Simulation summary

1. Ba3TaP4 (Pnma): r2SCAN+rVV10 DOS at EF with SOC 0.11 per eV per atom
2. TlPbF3 (R3c, #161): r²SCAN formation energy per atom -2.3 eV per atom
3. BaSr6Zn2 (C2/m, #12): r²SCAN mean Bader effective charge QB of Ba 0.83 e, mean Bader effective charge QB of Sr 0.60 e, mean Bader effective charge QB of Zn -2.22 e
4. Sr2RhPtGa4 (Amm2, #38): r²SCAN bulk modulus B0 63 GPa
5. Cu2NiGeS4 (C2, #5): r²SCAN magnetic moment 0.0 Bohr magnetons per atom
6. Y3Cu2Ga3 (Cmcm): r²SCAN 44 component of the elastic stiffness tensor in Voigt notation 42.6 GPa, 55 component of the elastic stiffness tensor in Voigt notation 61.7 GPa, 66 component of the elastic stiffness tensor in Voigt notation 50.1 GPa
7. Gd2PuO6 (P-3m1): r²SCAN me* 33.00 m_0
8. NbMnSi (P-62m, #189): r²SCAN g(EF) 0.56 per eV per atom